We ran PW91 on TiZrC2 (110) (P4/mmm, #123) (11.4 Å thick film) and found that its work function φ is 3.97 eV.

When Ni2CuSn (100) (Ama2, #40) (8.5 Å thick film) is calculated with GGA-PBE, the work function φ is 4.45 eV.

We ran PBE+D3(BJ) on InGa2Al2Sb5 (11-20) (R3m, #160) (6.6 Å thick film) (remark: doubtful) and found that its work function φ is 4.70 eV.

When 211 MAX phase Nb2AlC (10-10) (10.7 Å thick film) is calculated with GGA-PBEsol, the work function φ is 4.08 eV.

We ran PBE+D3(BJ) on trigonal Te (0001) (9.9 Å thick film) and found that its work function φ is 4.38 eV. Measurements on Te (hexagonal, P3121) find a work function of 4.95 eV.

We ran GGA-PBEsol on OsRuAs4 (110) (P2/m, #10) (8.0 Å thick film) and found that its work function φ is 4.93 eV.

When a Nb-for-Ta substitution in a sheet of TaWS4 (1 out of 6) is calculated with GGA-PBEsol, the work function φ is 5.86 eV.

We ran GGA-PBEsol on FeIrAl2 (110) (Fm-3m, #225) (8.3 Å thick film) and found that its work function φ is 4.88 eV.

When a film with its surfaces parallel to the (100) planes of Au3In (~7 Å thick, outermost Au replaced by Li) is calculated with GGA-PBEsol, the work function φ is 3.53 eV.

We ran GGA-PBE on a sheet of TaMoS4 and found that its work function φ is 5.94 eV.

We ran r²SCAN+rVV10 on the (11-20) surface of 6R-CaSi2 (R-3m) (7.7 Å film) and found that its work function φ is 3.59 eV.

We ran GGA-PBE on PtNi3 (100) (C2/m, #12) (4.2 Å thick film) and found that its work function φ is 5.21 eV.

When the (100) surface of HfZrN (Cmmm) (3.7 Å film) is calculated with AM05, the work function φ is 3.23 eV.

We ran DFT-LDA on PbSnSb2 (11-20) (R3m, #160) (6.2 Å thick film) and found that its work function φ is 4.48 eV.

We ran GGA-PBE on Ag2NiSn (100) (P4/nmm, #129) (8.3 Å thick film) and found that its work function φ is 4.18 eV.

When a (001) film of Cu3Al2 (about 10 Å thick ({103} on the underlying tetragonal axes)) is calculated with DFT-LDA, the work function φ is 4.67 eV.

When Ta3Ga2 (100) (P4/mbm, #127) (10.3 Å thick film) is calculated with GGA-PBE, the work function φ is 4.38 eV.

When an As-for-Te substitution in a sheet of Y2Te2Se (1 out of 14) is calculated with GGA-PBEsol (remark: doubtful), the work function φ is 5.81 eV.

We ran WC on CoB (010) (Pnma, #62) (6.1 Å thick film) and found that its work function φ is 5.27 eV.

When a 2D form of CrWMo2As4I4 is calculated with DFT-LDA (remark: doubtful), the work function φ is 3.54 eV.

When Mo2SiGe (100) (P21, #4) (14.8 Å thick film) is calculated with GGA-PBEsol, the work function φ is 4.42 eV.

When a sheet of TaWSe4 (C2/m) (2 layers) is calculated with r²SCAN+D3(BJ)-ATM, the work function φ is 5.49 eV.

When alpha-AuTi3 (111) (Pm-3m, #221) (13.9 Å thick film) is calculated with r²SCAN, the work function φ is 4.34 eV.

When TaNbN (100) (P4/nmm, #129) (7.8 Å thick film) is calculated with PBE+rVV10L, the work function φ is 3.78 eV.